First-principles data

| Formula | Case | Theory | Remark | Result |
|---|---|---|---|---|
| interstitial hydrogen near the interface between Al2O3 and Ge(001) | 2.2 Å into the amorphous Al2O3 from interface 2, the lower (001) face of Ge against Al2O3, bonded to 1 O at charge +1, bonded to 1 O at charge -1, Fermi level at the VBM of Ge, against H2 molecules | HISS | one site in one model; the H stays a proton, with its electrons on the stack's own atoms; not checked against measurements | formation energy of the 0 charge state 0.00 eV; formation energy of the -1 charge state 0.39 eV |
| Mo(110)/BCC Ta(110) coincidence interface doped with Ga | 0.63 nm² of interface per solute atom, supercell with 9:8 surface cells, rotation angle 19.5°, in-plane strains in Ta of 1.1% and 1.1% | r2SCAN | this method missed its lab check; an idealized interface, with no sites tried inside the Ta; an atom of the conductor has entered the other material | change in Griffith work of interfacial separation per solute atom (Rice-Wang, negative if embrittling), solute on the molybdenum fracture surface -1.23 eV; ΔW_sep (solute on the Mo fracture surface) -0.31 J/m2 |
| amorphous SiO2 structure of typical density obtained via bond-switching moves | one Xe atom, at the minimum-energy site of one simulation cell, centre 2.8 Å from the closest atom of the guest-free glass, closest contact Xe···O = 3.04 Å | rev-vdW-DF2 on r2SCAN+rVV10 geometries | not checked against measurements; the glass is a bond-switching model | solution energy E_sol (gas-phase reference, negative = bound) 0.13 eV |
| adsorbate-free Al(111) | O atom (in OH; bonded to H, and to 2 Al of the surface) of the adsorbed product of the step H2O → OH* + H* (H2O dissociates at a bond to H), θ = 0.91 nm⁻² | RPBE ΔSCF on r2SCAN+rVV10 geometries | not checked against measurements; the product may have lower forms | shift in O 1s core ionisation energy (binding energy plus adsorbate-free surface work function) relative to oxygen attached to 2 H in H2O gas -4.01 eV |
| gaseous AlMe3 | name: trimethylaluminium (TMA) | binary-encounter-Bethe (BEB) theory on G0W0 levels//ωB97X-D3(BJ) | this method missed its lab check | total electron ionization (EI) cross-section maximum 13.3 Å² |
| an extra Au atom in amorphous HfSiO4 | Fermi level at mid-gap | PBEsol on r2SCAN geometries | not checked against measurements; a learned potential made the glass | energetically favoured charge state 1 e |
| amorphous In-Ga mixed oxide with a molar In-to-Ga ratio of 1:2 | O atom (bonded to 2 In and 2 Ga at 1.89 to 2.39 Å), defect-free, melt-quenched sample 5 | r2SCAN with semicore states | such values missed their lab check; a learned potential made the glass | ¹⁷O QCC (C_Q) -2.24 MHz |
| gas-phase dissociative ionization e⁻ + GaCl2(iPr-amd) → GaCl2⁺ + iPr-amd + 2 e⁻ | iPr-amd: N,N'-diisopropylacetamidinato | r2SCAN-D4//ωB97X-D3(BJ) | not checked against measurements | thermodynamic threshold (T = 0 K) 12.33 eV |